formula & symmetry & system & functional & result \\
\hline
Nb$_3$Ti$_3$C$_4$ & P3m1 & - & mBEEF & density of states within about 0.2 eV of the Fermi level 0.583 states/eV per atom \\
AlFe$_4$Hf$_3$ & R-3m & - & r2SCAN+rVV10 & density of states within about 0.2 eV of the Fermi level 0.630 states/eV per atom \\
MoIrO$_5$ & Amm2 & - & DFT (LDA) & density of states within about 0.2 eV of the Fermi level 0.287 states/eV per atom \\
PbNbSn$_2$O$_6$ & P4mm & in the unit cell of Sn$_2$TiPbO$_6$ & DFT-r2SCAN & density of states within about 0.2 eV of the Fermi level 0.174 states/eV per atom \\
Ga3Al2N4P & R3m & at 9 GPa & vdW-DF2 & density of states within about 0.2 eV of the Fermi level 0.064 states/eV per atom \\
Zn$_7$Ba$_2$Ge & P-4m2 & in the unit cell of Ba$_2$Zn$_7$Cd & DFT-PBEsol & density of states within about 0.2 eV of the Fermi level 0.685 states/eV per atom \\
YCo2Si2 & I4/mmm & at 10 GPa & DFT-r2SCAN & density of states within about 0.2 eV of the Fermi level 0.441 states/eV per atom \\
ScHf$_2$N & P6$_3$/mmc & - & PBEsol+SOC & density of states within about 0.2 eV of the Fermi level 0.971 states/eV per atom \\
CuCoTi$_4$ & P4/mmm & (110) biaxial strain, ε = -0.5% & DFT-r2SCAN & density of states within about 0.2 eV of the Fermi level 0.592 states/eV per atom; spin polarisation near the Fermi level 2.44 %; largest spin moment on one atom 1.157 μB; energy relative to the unstrained cell 0.589 meV/atom; mean in-plane stress, positive in tension -1.087 GPa \\
InAg$_7$ & Fm-3m & - & MS1 & density of states within about 0.2 eV of the Fermi level 0.200 states/eV per atom \\
AlRu$_5$Nb$_4$ & P4/mmm & - & DFT-PBEsol & density of states within about 0.2 eV of the Fermi level 0.921 states/eV per atom \\
Ti$_2$TaS$_2$Se$_4$ & Cm & (001) biaxial strain, ε = -1% & HSEsol & density of states within about 0.2 eV of the Fermi level 0.324 states/eV per atom \\